Computed values

With DFT-LDA, we obtain for face-centered cubic Ag(111) surface (7.2 Å thick layer) (remark: doubtful: the differences between the cells may be largely numerical noise or rounding) a density of states within about 0.2 eV of the Fermi level of 0.310 states/eV per atom.
Calculations on ZrTiSi4 (space group F222) with DFT-LDA yield a density of states within about 0.2 eV of the Fermi level of 0.357 states/eV per atom.
Calculations on a sheet of 3R-TaSe2 (space group R3m) (1 layer) with DFT (PBEsol) yield a density of states within about 0.2 eV of the Fermi level of 0.803 states/eV per atom.
With DFT (PBEsol), we obtain for MnP-type NiSi(100) surface (5.2 Å thick layer) a density of states within about 0.2 eV of the Fermi level of 0.722 states/eV per atom.
Calculations on AgAl(001) surface (space group I41/amd, No. 141) (8.4 Å thick layer) with WC (remark: doubtful) yield a density of states within about 0.2 eV of the Fermi level of 0.430 states/eV per atom.
Calculations on rock-salt HfC(001) surface (space group Fm-3m, No. 225) (16.3 Å thick layer) with DFT (PBEsol) yield a density of states within about 0.2 eV of the Fermi level of 0.130 states/eV per atom.
Calculations on the (100) surface of HfTiN (space group Cmmm) (7.0 Å film) with DFT (PBE) yield a density of states within about 0.2 eV of the Fermi level of 0.755 states/eV per atom.
With DFT (PBE), we obtain for C54 TiGe2(100) surface (5.1 Å thick layer) a density of states within about 0.2 eV of the Fermi level of 0.502 states/eV per atom.
Calculations on a 2D slab of TiSn2SSe5 (space group Cm, No. 8) (N = 2 layers) with DFT-LDA yield a density of states within about 0.2 eV of the Fermi level of 0.261 states/eV per atom.
Calculations on ordered Zr0.5Ti0.5Si(100) surface (space group Pmn21, No. 31) (3.7 Å thick layer) with DFT (PBEsol) yield a density of states within about 0.2 eV of the Fermi level of 0.747 states/eV per atom.
With DFT (PBEsol), we obtain for Rh2Al9(001) surface (space group P21/c, No. 14) (13.0 Å thick layer) a density of states within about 0.2 eV of the Fermi level of 0.355 states/eV per atom.
With optB88-vdW, we obtain for Mn3FeTe4(10-10) surface (space group P-3m1, No. 164) (3.5 Å thick layer) a density of states within about 0.2 eV of the Fermi level of 0.767 states/eV per atom, a spin polarisation near the Fermi level of -16.34 % and a largest spin moment on one atom of 3.805 μB.